Relaxed structures from a DFT study of these cases:
- S on Si's site with added H near the interface of Si3N4 on Si(001)
- S on Si's site near the interface of Si3N4 on Si(001)

They can include metastable forms and reference structures, such as a clean host or a free molecule. Learned potentials proposed many of the starting structures, and made any amorphous part.

A periodic cell (H18N72SSi162, charge +1, net moment 1 μB), relaxed in HSE06:
253
Lattice="11.5491 0 0 0 11.5491 0 0.5542 0.4135 28.1478" pbc="T T T"
N 6.874 3.529 0.036
Si 6.561 8.943 0.035
N 11.417 5.008 0.113
N 6.549 10.63 0.119
H 0.095 5.983 0.257
N 4.052 3.939 0.467
N 4.16 0.223 0.574
Si 9.712 0.451 0.801
Si 9.93 4.55 0.983
Si 9.72 8.47 0.964
Si 2.498 3.458 1.145
Si 5.652 3.798 1.214
Si 2.554 11.518 1.236
Si 2.832 7.719 1.347
Si 5.647 11.408 1.411
Si 5.224 7.829 1.561
Si 9.972 2.362 2.217
Si 2.142 5.652 2.343
Si 9.783 6.388 2.373
Si 5.901 5.802 2.514
Si 9.643 10.201 2.485
Si 6.001 1.912 2.576
Si 2.182 9.637 2.582
Si 2.28 1.802 2.706
Si 5.73 9.676 2.935
Si 8.047 2.154 3.726
Si 0.202 6.046 3.692
Si 0.212 2.143 3.784
Si 7.892 6.046 3.776
Si 0.115 9.879 3.764
Si 3.98 5.765 3.886
Si 7.841 9.843 3.959
Si 4.159 1.925 4.057
Si 3.854 9.732 4.226
Si 0.198 4.104 5.105
Si 7.948 4.073 5.118
Si 0.194 7.916 5.127
Si 0.181 0.219 5.19
Si 7.912 0.266 5.229
Si 7.878 7.88 5.249
Si 4.063 3.922 5.301
Si 3.967 7.692 5.314
Si 4.021 0.119 5.498
Si 9.85 4.053 6.516
Si 9.851 7.845 6.545
Si 9.831 0.173 6.601
Si 2.078 4.026 6.559
Si 6.037 4.027 6.558
Si 2.038 7.839 6.609
Si 5.947 7.831 6.596
Si 2.026 0.198 6.687
Si 6.031 0.18 6.685
Si 9.836 2.147 7.916
Si 9.847 5.94 7.939
Si 9.853 9.753 7.939
Si 5.999 2.143 7.976
Si 2.056 2.15 7.983
Si 2.072 5.925 7.956
Si 5.988 5.926 7.957
Si 5.995 9.747 7.968
Si 2.087 9.759 7.968
Si 4.027 2.15 9.287
Si 7.933 2.144 9.309
Si 7.915 5.945 9.3
Si 4.025 5.952 9.281
Si 7.929 9.702 9.304
Si 4.036 9.762 9.295
Si 11.711 2.15 9.354
Si 0.195 5.92 9.353
Si 0.203 9.748 9.365
Si 7.962 11.694 10.54
Si 0.21 0.19 10.647
Si 4.052 0.176 10.576
Si 4.022 4.064 10.673
Si 7.91 4.066 10.701
Si 4.028 7.839 10.696
Si 7.887 7.807 10.735
Si 11.747 4.043 10.769
Si 11.74 7.814 10.751
Si 6.024 11.699 11.829
Si 2.17 0.2 11.982
Si 5.94 4.092 12.019
Si 9.825 11.665 11.962
Si 2.165 4.088 12.129
Si 9.812 4.074 12.097
Si 2.133 7.833 12.119
Si 5.926 7.813 12.099
Si 9.805 7.779 12.107
Si 6.073 2.062 13.111
Si 9.826 2.056 13.254
Si 9.799 9.755 13.348
Si 2.072 9.85 13.338
Si 5.996 9.863 13.263
Si 2.119 2.108 13.395
Si 2.129 5.947 13.615
Si 5.889 5.898 13.564
Si 9.799 5.919 13.598
Si 7.879 2.015 14.516
Si 4.054 10.076 14.545
Si 11.711 2.022 14.623
Si 7.868 9.735 14.677
Si 11.7 9.778 14.714
Si 7.809 5.851 14.93
S 3.841 2.257 14.996
Si 11.749 5.934 14.997
Si 4.014 5.956 15.105
Si 7.854 11.724 15.91
Si 4.102 8.268 15.972
Si 11.606 11.718 16.027
Si 3.949 0.327 16.146
Si 7.845 3.737 16.064
Si 11.688 3.801 16.104
Si 7.765 7.876 16.154
Si 11.823 7.988 16.252
Si 3.915 3.89 16.785
H 9.607 9.817 17.124
Si 9.663 0.682 17.301
Si 9.768 3.151 17.296
Si 9.731 8.328 17.316
Si 2.331 8.692 17.397
Si 6.036 11.742 17.366
Si 1.931 11.8 17.415
Si 5.887 8.547 17.452
Si 6.183 3.202 17.662
Si 1.732 3.304 17.77
N 6.026 10.166 18.134
N 2.095 10.261 18.254
N 1.578 1.643 18.493
N 6.287 1.556 18.46
N 2.749 7.433 18.53
N 5.619 7.402 18.726
N 9.783 3.999 18.876
N 6.638 4.331 18.941
H 6.392 6.766 18.885
H 11.57 7.203 18.884
H 6.704 10.14 18.902
N 1.294 4.534 18.953
N 3.994 5.083 19.379
Si 4.154 6.833 19.395
N 11.126 9.893 19.438
Si 9.92 11.153 19.417
Si 1.34 7.34 19.533
Si 9.816 8.719 19.626
Si 8.211 4.072 19.684
Si 11.299 4.248 19.777
Si 1.237 10.157 19.797
Si 0.758 1.365 20.075
N 8.747 10.076 20.128
N 10.654 0.865 20.246
Si 6.413 1.694 20.23
Si 5.348 4.291 20.178
Si 2.448 4.899 20.26
H 10.035 1.632 20.484
N 1.636 8.735 20.536
N 7.813 2.633 20.624
N 5.09 2.697 20.692
N 0.488 2.928 20.665
N 1.729 6.338 20.809
N 1.587 11.538 20.811
H 4.007 10.273 20.878
N 9.29 7.764 20.989
N 8.383 5.057 21.093
H 6.122 8.661 21.065
N 4.139 7.155 21.163
N 10.936 5.068 21.279
N 5.991 0.568 21.507
Si 2.569 7.725 21.526
N 5.762 5.104 21.637
H 6.519 5.771 21.581
Si 8.35 9.22 21.61
Si 9.588 6.158 21.696
N 6.624 9.233 21.738
N 3.089 4.377 21.793
N 3.992 10.409 21.888
Si 8.301 3.596 22.004
Si 11.242 3.492 22.058
Si 4.881 1.793 22.161
Si 4.276 5.7 22.208
Si 2.653 11.478 22.237
Si 5.703 10.58 22.302
N 3.167 1.58 22.358
N 9.779 2.772 22.378
H 11.597 8.759 22.503
Si 2.504 3.112 22.831
H 11.022 11.574 22.812
N 11.308 7.956 23.046
N 2.411 8.081 23.11
N 0.824 3.052 23.218
N 8.975 9.544 23.231
N 9.281 6.425 23.422
N 8.001 3.811 23.71
N 5.441 2.028 23.814
Si 9.821 8.087 23.832
N 2.092 10.843 23.802
N 10.89 11.533 23.82
N 8.226 0.946 23.867
Si 9.11 2.414 23.909
N 4.223 5.944 23.909
Si 1.108 7.427 23.937
N 6.059 10.822 24.007
N 1.37 5.787 24.102
H 4.428 7.927 24.25
Si 9.231 11.082 24.187
Si 2.665 9.254 24.313
N 3.088 3.526 24.366
Si 6.591 0.879 24.45
H 0.615 5.276 24.549
Si 8.394 5.328 24.488
N 4.299 8.834 24.687
Si 11.995 2.75 24.845
Si 2.836 5.197 24.752
Si 0.8 11.546 24.777
N 7.043 6.293 24.893
Si 5.494 5.639 25.02
N 10.288 2.527 25.067
Si 4.467 2.788 25.069
N 1.403 8.443 25.317
Si 5.561 9.769 25.292
N 1.301 1.488 25.534
N 10.1 8.405 25.551
N 5.233 4.137 25.785
N 11.956 4.086 25.909
N 8.805 10.834 25.857
N 9.123 4.893 26.014
N 11.893 10.72 26.148
N 6.579 1.006 26.19
N 3.93 1.722 26.312
Si 10.314 3.73 26.255
N 6.984 8.835 26.285
Si 11.662 9.045 26.257
Si 6.77 7.069 26.448
Si 8.82 9.224 26.356
N 2.82 5.33 26.49
N 4.756 10.573 26.528
N 5.192 6.513 26.564
Si 2.315 1.712 26.944
Si 5.044 0.627 27.003
H 4.039 10.035 26.992
Si 8.002 11.932 27.036
Si 4.447 5.056 27.072
Si 1.428 4.566 27.169
H 10.251 3.245 27.634
Si 8.589 5.085 27.684
N 7.788 6.581 27.696
Si 12 11.076 27.827
N 9.034 1.317 27.908
N 2.076 3.176 27.942
N 11.602 9.253 28.021
N 2.038 11.882 28
H 7.769 2.977 28.129
H 8.382 7.314 28.072
H 3.007 8.318 28.065
N 8.843 8.995 28.063

A periodic cell (H18N72SSi162), relaxed in HSE06:
253
Lattice="11.5491 0 0 0 11.5491 0 0.5542 0.4135 28.1478" pbc="T T T"
N 6.861 3.528 0.034
Si 6.558 8.941 0.037
N 11.408 5.007 0.098
N 6.543 10.628 0.117
H 0.094 5.976 0.266
N 4.039 3.943 0.459
N 4.148 0.215 0.565
Si 9.703 0.448 0.807
Si 9.926 4.541 0.983
Si 9.719 8.466 0.964
Si 2.484 3.467 1.145
Si 5.637 3.798 1.215
Si 2.542 11.521 1.238
Si 2.809 7.725 1.355
Si 5.633 11.406 1.41
Si 5.205 7.829 1.555
Si 9.954 2.356 2.229
Si 2.118 5.659 2.356
Si 9.766 6.379 2.373
Si 5.875 5.8 2.513
Si 9.624 10.195 2.489
Si 5.976 1.91 2.579
Si 2.156 9.642 2.592
Si 2.258 1.807 2.707
Si 5.704 9.675 2.934
Si 8.018 2.151 3.734
Si 0.171 6.043 3.714
Si 0.188 2.138 3.801
Si 7.862 6.039 3.77
Si 0.086 9.874 3.787
Si 3.957 5.764 3.896
Si 7.812 9.841 3.959
Si 4.133 1.923 4.065
Si 3.831 9.731 4.233
Si 0.16 4.098 5.127
Si 7.907 4.071 5.125
Si 0.143 0.215 5.216
Si 7.874 0.261 5.239
Si 0.141 7.911 5.162
Si 7.824 7.871 5.24
Si 4.028 3.92 5.313
Si 3.931 7.69 5.326
Si 3.987 0.117 5.509
Si 9.798 4.05 6.532
Si 9.781 0.171 6.625
Si 2.043 4.019 6.578
Si 5.999 4.021 6.575
Si 2.003 7.83 6.625
Si 5.91 7.823 6.614
Si 9.764 7.835 6.563
Si 1.994 0.192 6.707
Si 5.993 0.176 6.703
Si 9.777 2.15 7.94
Si 2.013 2.145 8.007
Si 5.947 2.139 7.999
Si 2.03 5.918 7.978
Si 5.939 5.917 7.982
Si 9.771 5.932 7.966
Si 2.04 9.749 7.985
Si 5.942 9.741 7.99
Si 9.754 9.742 7.958
Si 3.982 2.143 9.322
Si 7.869 2.149 9.348
Si 3.983 5.93 9.315
Si 11.682 5.913 9.35
Si 11.668 9.705 9.334
Si 3.992 9.758 9.323
Si 11.653 2.148 9.364
Si 7.842 5.919 9.359
Si 7.84 9.731 9.377
Si 3.942 0.167 10.611
Si 7.835 0.191 10.641
Si 11.644 11.683 10.574
Si 3.942 4.051 10.726
Si 3.986 7.826 10.718
Si 7.815 4.038 10.791
Si 11.703 4.057 10.769
Si 7.838 7.801 10.775
Si 11.709 7.796 10.757
Si 1.989 0.223 11.911
Si 5.872 0.201 11.954
Si 9.767 11.674 11.966
Si 5.822 4.051 12.146
Si 9.777 4.06 12.104
Si 2.101 7.802 12.149
Si 5.878 7.797 12.139
Si 9.781 7.774 12.12
Si 2.076 3.983 12.161
Si 9.861 2.054 13.278
Si 5.968 9.85 13.291
Si 9.787 9.761 13.349
Si 2.039 9.874 13.282
Si 2.304 1.995 13.374
Si 5.902 2.066 13.411
Si 2.137 5.888 13.634
Si 5.844 5.901 13.649
Si 9.798 5.908 13.602
Si 7.923 2.02 14.533
Si 11.831 2.014 14.515
Si 4.012 10.13 14.519
Si 7.866 9.746 14.683
Si 11.705 9.795 14.703
Si 7.82 5.844 14.939
Si 11.758 5.918 15.002
Si 3.993 6.019 15.236
S 4.753 2.246 15.336
Si 7.871 11.726 15.929
Si 4.121 8.347 15.963
Si 11.65 11.76 15.986
Si 4.089 0.325 16.145
Si 7.874 3.743 16.083
Si 11.742 3.757 16.059
Si 7.785 7.874 16.145
Si 11.832 7.995 16.229
H 9.617 9.825 17.144
Si 9.71 0.684 17.277
Si 9.814 3.148 17.276
Si 9.749 8.334 17.306
Si 1.986 0.292 17.368
Si 4.001 4.291 17.394
Si 5.93 8.563 17.45
Si 2.343 8.725 17.366
Si 6.074 11.687 17.414
Si 6.179 3.196 17.635
Si 1.772 3.323 17.756
N 6.15 10.127 18.216
N 2.129 10.294 18.229
N 6.319 1.546 18.469
N 1.618 1.661 18.486
N 2.764 7.446 18.506
N 5.64 7.367 18.687
H 6.379 6.679 18.79
N 9.813 3.99 18.876
N 1.284 4.557 18.937
H 11.576 7.218 18.866
H 6.913 10.077 18.898
N 6.699 4.33 18.95
N 4.006 5.059 19.242
Si 4.167 6.868 19.356
N 11.159 9.896 19.43
Si 9.956 11.162 19.39
Si 1.35 7.361 19.501
Si 9.848 8.722 19.616
Si 8.251 4.065 19.685
Si 11.307 4.252 19.768
Si 1.27 10.177 19.763
Si 0.793 1.376 20.049
Si 5.415 4.276 20.149
N 8.787 10.082 20.127
N 10.691 0.871 20.235
Si 6.447 1.689 20.215
Si 2.413 4.906 20.241
H 10.066 1.645 20.428
N 1.665 8.751 20.508
N 7.844 2.626 20.633
N 5.121 2.703 20.687
N 0.524 2.94 20.658
N 1.73 6.354 20.785
N 1.617 11.548 20.795
H 4.035 10.289 20.861
N 9.319 7.768 20.99
H 6.184 8.733 20.977
N 8.409 5.053 21.101
N 4.134 7.129 21.119
N 10.957 5.069 21.28
N 6.015 0.572 21.504
H 6.524 5.8 21.524
Si 2.574 7.734 21.5
N 5.767 5.132 21.585
Si 8.384 9.228 21.602
N 3.112 4.386 21.744
Si 9.608 6.16 21.695
N 6.654 9.238 21.724
N 4.015 10.409 21.874
Si 11.264 3.492 22.048
Si 8.329 3.592 22.003
Si 4.909 1.793 22.15
Si 4.286 5.702 22.182
Si 2.673 11.482 22.216
N 3.193 1.585 22.34
Si 5.728 10.583 22.29
N 9.807 2.772 22.384
H 11.603 8.763 22.491
Si 2.524 3.113 22.8
H 11.028 11.585 22.806
N 11.322 7.962 23.041
N 2.43 8.085 23.089
N 0.848 3.057 23.207
N 8.99 9.543 23.233
N 9.301 6.423 23.426
N 8.017 3.808 23.707
N 5.457 2.026 23.808
Si 9.835 8.087 23.83
N 2.11 10.849 23.787
N 10.904 11.533 23.814
N 8.241 0.945 23.868
Si 9.127 2.411 23.908
N 4.242 5.942 23.884
Si 1.126 7.432 23.921
N 6.077 10.818 23.998
N 1.39 5.791 24.076
H 4.445 7.93 24.228
Si 9.245 11.08 24.188
N 3.113 3.533 24.332
Si 2.681 9.26 24.296
Si 6.605 0.876 24.446
H 0.633 5.278 24.521
Si 8.41 5.324 24.485
Si 2.851 5.197 24.733
N 4.312 8.832 24.672
Si 12.01 2.755 24.832
Si 0.816 11.549 24.767
N 7.055 6.288 24.887
Si 5.505 5.638 25.009
N 10.306 2.524 25.065
Si 4.478 2.787 25.056
N 1.417 8.448 25.302
Si 5.573 9.768 25.283
N 1.315 1.493 25.522
N 10.111 8.406 25.549
N 5.236 4.138 25.775
N 11.966 4.098 25.888
N 8.813 10.832 25.858
N 9.128 4.882 26.017
N 11.909 10.722 26.139
N 6.581 1 26.186
Si 11.674 9.048 26.249
N 3.935 1.727 26.303
Si 10.329 3.728 26.251
N 6.989 8.833 26.277
Si 6.776 7.068 26.441
Si 8.827 9.222 26.356
N 2.825 5.33 26.47
N 5.197 6.513 26.549
N 4.754 10.573 26.51
Si 2.319 1.717 26.939
Si 5.042 0.625 26.997
H 4.048 10.029 26.983
Si 8.001 11.93 27.038
Si 4.448 5.056 27.062
Si 1.43 4.572 27.156
H 10.289 3.24 27.631
Si 8.586 5.076 27.685
N 7.792 6.577 27.689
Si 11.996 11.081 27.821
N 9.031 1.319 27.905
N 2.074 3.182 27.93
N 11.598 9.258 28.013
N 2.034 11.889 27.994
H 7.756 2.976 28.132
H 8.381 7.308 28.073
H 2.983 8.32 28.072
N 8.84 8.993 28.061

A periodic cell (H18N72SSi162), relaxed in HSE06:
253
Lattice="11.5491 0 0 0 11.5491 0 0.5542 0.4135 28.1478" pbc="T T T"
N 6.876 3.529 0.031
Si 6.561 8.944 0.035
N 11.415 5.008 0.111
N 6.549 10.63 0.116
H 0.104 5.978 0.271
N 4.055 3.935 0.464
N 4.163 0.224 0.572
Si 9.713 0.449 0.803
Si 9.93 4.549 0.984
Si 9.721 8.469 0.963
Si 2.501 3.456 1.145
Si 5.656 3.796 1.213
Si 2.557 11.517 1.236
Si 2.839 7.717 1.345
Si 5.649 11.408 1.41
Si 5.23 7.826 1.561
Si 9.975 2.36 2.219
Si 2.149 5.649 2.34
Si 9.788 6.386 2.374
Si 5.908 5.799 2.513
Si 9.647 10.199 2.485
Si 6.006 1.91 2.576
Si 2.19 9.635 2.58
Si 2.285 1.8 2.705
Si 5.736 9.675 2.934
Si 8.052 2.15 3.729
Si 0.212 6.041 3.688
Si 0.218 2.14 3.784
Si 7.898 6.04 3.777
Si 0.124 9.876 3.761
Si 3.987 5.76 3.887
Si 7.847 9.838 3.96
Si 4.164 1.921 4.059
Si 3.861 9.728 4.227
Si 0.209 4.1 5.104
Si 7.957 4.069 5.122
Si 0.211 7.909 5.119
Si 0.191 0.215 5.19
Si 7.921 0.26 5.232
Si 7.888 7.874 5.248
Si 4.073 3.918 5.304
Si 3.977 7.688 5.315
Si 4.031 0.114 5.5
Si 9.863 4.047 6.516
Si 9.87 7.832 6.531
Si 9.843 0.166 6.601
Si 2.088 4.02 6.563
Si 6.047 4.02 6.564
Si 2.048 7.831 6.611
Si 5.958 7.824 6.596
Si 2.036 0.192 6.69
Si 6.04 0.175 6.69
Si 9.85 2.142 7.915
Si 9.861 5.936 7.935
Si 9.873 9.735 7.923
Si 2.071 2.144 7.988
Si 6.012 2.137 7.985
Si 2.085 5.918 7.962
Si 6.001 5.922 7.961
Si 6.009 9.739 7.969
Si 2.1 9.752 7.971
Si 4.039 2.141 9.298
Si 7.952 2.137 9.312
Si 4.038 5.939 9.289
Si 7.933 5.933 9.299
Si 7.956 9.683 9.285
Si 4.05 9.758 9.297
Si 11.723 2.145 9.357
Si 0.205 5.914 9.357
Si 0.213 9.744 9.365
Si 7.995 11.668 10.514
Si 4.089 0.165 10.586
Si 0.23 0.186 10.653
Si 4.053 4.055 10.688
Si 7.915 4.06 10.705
Si 4.043 7.832 10.695
Si 7.9 7.798 10.729
Si 0.212 4.037 10.777
Si 11.75 7.812 10.754
Si 6.084 11.716 11.807
Si 2.195 0.208 11.983
Si 5.968 4.008 12.04
Si 9.839 11.667 11.96
Si 2.184 4.081 12.132
Si 9.819 4.062 12.097
Si 2.146 7.834 12.121
Si 5.942 7.796 12.097
Si 9.812 7.776 12.111
Si 5.891 1.992 13.178
Si 6.01 9.866 13.229
Si 9.796 2.053 13.269
Si 9.804 9.757 13.349
Si 2.087 9.857 13.338
Si 2.12 2.106 13.403
Si 5.892 5.862 13.541
Si 2.139 5.945 13.614
Si 9.799 5.911 13.597
Si 7.8 2.006 14.457
Si 4.079 10.115 14.529
Si 11.7 2.025 14.611
Si 7.864 9.742 14.671
Si 11.709 9.785 14.713
Si 7.801 5.838 14.925
Si 11.752 5.932 14.994
S 3.732 2.297 15.132
Si 4.024 5.964 15.104
Si 7.846 11.742 15.893
Si 7.824 3.709 16.042
Si 4.103 8.295 15.957
Si 11.615 11.727 16.023
Si 11.685 3.798 16.103
Si 7.76 7.873 16.142
Si 3.946 0.337 16.164
Si 11.826 7.99 16.247
Si 3.883 3.905 16.824
H 9.601 9.816 17.129
Si 9.661 0.683 17.284
Si 9.755 3.151 17.284
Si 9.727 8.324 17.305
Si 1.939 0.258 17.419
Si 5.886 8.555 17.446
Si 2.332 8.704 17.395
Si 6.036 11.745 17.362
Si 6.161 3.21 17.658
Si 1.731 3.315 17.775
N 6.035 10.169 18.137
N 2.084 10.265 18.265
N 1.571 1.648 18.503
N 6.28 1.56 18.464
N 2.748 7.448 18.538
N 5.619 7.407 18.726
H 6.376 6.744 18.848
N 9.772 4.001 18.874
N 6.629 4.337 18.944
H 11.566 7.214 18.89
H 6.738 10.141 18.883
N 1.281 4.543 18.965
N 3.989 5.1 19.402
Si 4.153 6.846 19.398
N 11.118 9.894 19.443
Si 9.912 11.156 19.402
Si 1.337 7.352 19.535
Si 9.81 8.718 19.616
Si 8.203 4.075 19.68
Si 11.287 4.25 19.776
Si 1.227 10.162 19.798
Si 0.747 1.368 20.071
N 8.737 10.075 20.119
N 10.642 0.862 20.247
Si 6.405 1.7 20.224
Si 5.344 4.301 20.181
Si 2.438 4.911 20.263
H 10.023 1.635 20.464
N 1.627 8.744 20.548
N 7.804 2.637 20.627
N 5.084 2.706 20.696
N 0.472 2.928 20.667
N 1.724 6.35 20.816
N 1.575 11.543 20.819
H 3.997 10.27 20.88
N 9.287 7.769 20.99
H 6.125 8.679 21.047
N 8.375 5.06 21.092
N 4.137 7.168 21.171
N 10.928 5.072 21.282
N 5.985 0.574 21.508
Si 2.566 7.733 21.527
N 5.757 5.107 21.646
H 6.51 5.778 21.588
Si 8.347 9.225 21.602
Si 9.58 6.161 21.692
N 6.62 9.238 21.737
N 3.077 4.386 21.799
N 3.986 10.413 21.889
Si 8.293 3.6 22.002
Si 11.234 3.496 22.057
Si 4.875 1.798 22.159
Si 4.269 5.708 22.206
Si 2.645 11.483 22.234
Si 5.698 10.586 22.298
N 3.162 1.585 22.362
N 9.771 2.777 22.381
H 11.595 8.745 22.478
Si 2.497 3.117 22.831
H 11.019 11.578 22.81
N 11.306 7.961 23.049
N 2.409 8.084 23.115
N 0.817 3.057 23.22
N 8.971 9.549 23.227
N 9.274 6.43 23.421
N 7.994 3.816 23.712
N 5.437 2.03 23.814
Si 9.817 8.092 23.826
N 2.089 10.847 23.804
N 10.887 11.537 23.818
N 8.222 0.95 23.867
Si 9.103 2.419 23.909
N 4.217 5.947 23.911
Si 1.105 7.432 23.938
N 6.055 10.825 24.005
N 1.364 5.792 24.109
H 4.424 7.931 24.249
Si 9.227 11.085 24.183
Si 2.662 9.259 24.313
Si 6.587 0.882 24.448
N 3.082 3.528 24.368
Si 8.391 5.332 24.485
H 0.609 5.28 24.552
N 4.296 8.836 24.689
Si 11.99 2.751 24.845
Si 2.832 5.2 24.753
Si 0.795 11.548 24.776
N 7.038 6.295 24.893
Si 5.489 5.641 25.018
N 10.283 2.529 25.068
Si 4.463 2.791 25.067
N 1.401 8.446 25.32
Si 5.559 9.772 25.29
N 1.297 1.49 25.535
N 10.097 8.407 25.547
N 5.23 4.139 25.784
N 11.953 4.085 25.913
N 8.802 10.835 25.854
N 9.123 4.899 26.012
N 11.888 10.723 26.147
N 6.578 1.008 26.189
N 3.929 1.723 26.311
Si 10.31 3.733 26.253
N 6.983 8.835 26.283
Si 11.659 9.048 26.256
Si 6.767 7.071 26.448
Si 8.818 9.225 26.354
N 2.819 5.331 26.492
N 4.755 10.576 26.526
N 5.19 6.514 26.565
Si 2.313 1.712 26.943
Si 5.044 0.629 27.002
H 4.042 10.036 26.995
Si 8.001 11.933 27.034
Si 4.446 5.055 27.072
Si 1.427 4.564 27.17
H 10.242 3.246 27.632
Si 8.59 5.087 27.683
N 7.788 6.582 27.694
Si 11.999 11.077 27.827
N 9.035 1.314 27.907
N 2.077 3.175 27.942
N 11.602 9.253 28.019
N 2.04 11.881 27.998
H 7.772 2.977 28.125
H 8.38 7.315 28.071
H 3.016 8.317 28.063
N 8.844 8.996 28.06
